Computed values

Task: estimate the r2SCAN result for Zr3Zn2Al4 (C2/m, monoclinic).
Answer: electrons per atom (filled shells, Zr 4d) 3.4, band centre from the Fermi level (filled shells, Zr 4d) -2.09 eV, electrons per atom (filled shells, Zn 3d) 9.9, band centre from the Fermi level (filled shells, Zn 3d) -7.72 eV, electrons per atom (filled shells, Al 3p) 2.5 and band centre from the Fermi level (filled shells, Al 3p) -3.15 eV